MACE-MPA-0 (machine-learned potential) gives neutral interstitial Sn in tin silicide (SnSi3) in C2 (32-atom cell, Si-rich) a ΔEf of 0.69 eV. PBEsol gives Sn incorporated on the Al sublattice in scandium aluminum nitride (ScAlN2) in R-3m (1 in 7) a substitution energy E_sub of 4.04 eV. In the lab, bulk TaSe2 (2H, P63/mmc) shows a band gap of 0 eV (a metal, no gap). PBE predicts that a free-standing 2D crystal of tantalum selenide (TaSe2) in P6_3/mmc (4 layers) has a calculated band gap of 0.00 eV. As measured, ZrO2 (tetragonal, P42/nmc) has a mean surface energy of 0.9 J/m² (nanostructure, surface enthalpy, nanocrystalline samples, area from XRD crystallite size, oxide melt solution calorimetry). PBE gives a (100)-oriented t-ZrO2 surface (14.3 Å film) (remark: doubtful: it includes the strain energy of another functional's geometry) a surface energy σ of 1.07 J/m^2. PBEsol gives neutral interstitial Ti in zinc-blende TiC in F-43m (54-atom cell, Ti-rich) a ΔEf of 0.60 eV. PBE predicts that a (11-20)-oriented surface of cobalt silicide (CoSi2) in P-3m1 (4.2 Å film) has a density of states N(E) averaged over approximately EF ± 0.2 eV of 0.997 states/eV per atom. r2SCAN+D3(BJ) gives a (100)-oriented surface of hafnium zirconium oxide (HfZrO4) in Pmmn (3.6 Å film) a calculated min. direct gap of 4.240 eV. HSE06 predicts that a (10-10)-oriented In6PN5 surface in P31m (5.5 Å film) has a calculated min. direct gap of 1.526 eV. r2SCAN+SOC gives a neutral N interstitial in HfZrCN in P4/mmm (32-atom cell) a density of states N(E) averaged over approximately EF ± 0.4 eV of 0.215 states/eV per atom. PBEsol+D3 gives magnesium zinc cadmium oxide (MgZnCd2O4) in Amm2 (remark: doubtful: it includes the strain energy of another functional's geometry) a formation enthalpy of -1.55 eV per atom. PBEsol gives lithium aluminum gallium oxide (Li4AlGa3O8) in P1 an average volume per atom of 10.6 Å3/atom. When bulk Sb2Se3 (orthorhombic, Pnma) is measured, the smallest direct gap is 1.17 eV (298 K). HSE06+D3(BJ) gives a free-standing 2D crystal of rhombohedral Sb2Se3 (2 layers) (remark: doubtful: the step to a band edge, which was taken from another method's bands, may not hold here) a calculated min. direct gap of 0.579 eV. PBE gives the (11-20) surface of AuSbTe2 in R3m (4.1 Å film) an ionization energy of 3.99 eV. PBE gives a (010)-oriented surface of zirconium titanium nitride (ZrTi2N3) in Immm (4.4 Å film) a work function of 2.62 eV. PBEsol predicts that a (11-20)-oriented PtCoO2 delafossite surface (5.6 Å film) has a surface energy σ of 1.90 J/m^2. r2SCAN predicts that O incorporated on the N sublattice in Sr2NBr in R-3m (1 in 7) (remark: doubtful) has a total spin magnetic moment of the cell of 0.001 μB and a highest spin magnetic moment among all atomic sites of 0.000 μB. PBE predicts that a (11-20)-oriented intermetallic IrCo surface in R-3m (4.0 Å film) (remark: not the ground state) has a surface energy σ of 2.60 J/m^2. PBE+D3(BJ) gives a neutral Se antisite on the S site in 2H-MoSSe in P6_3mc (under +1.5% of biaxial strain in the (0001) plane, 24-atom cell) a mean outward relaxation of the nearest neighbours around the defect of 0.028 Å and a largest displacement of a host atom of 0.029 Å. PBE gives the (11-20) surface of CdHgSe2 in P3m1 (8.7 Å film) (remark: doubtful: it includes the strain energy of another functional's geometry) a surface energy σ of 0.15 J/m^2. PBE gives zirconium tin selenide (ZrSnSe4) in P2/m (remark: doubtful: it includes the strain energy of another functional's geometry) a formation enthalpy of -0.78 eV per atom. r2SCAN gives a neutral Ti-site vacancy (next to 1 C and 5 N) in Ti4CN3 in Cmmm (32-atom cell) a density of states N(E) averaged over approximately EF ± 0.4 eV of 0.303 states/eV per atom. SevenNet-0 (machine-learned potential) predicts that SiGe5N8 in R-3m has a formation enthalpy of -0.16 eV per atom. PBEsol predicts that a (100) film of SrAl4 (about 9 Å thick, with La for the outermost Sr) has a work function of 3.98 eV. PBE gives a (010)-oriented Al3InP2Sb2 surface in Cm (4.2 Å film) a surface energy σ of 0.46 J/m^2.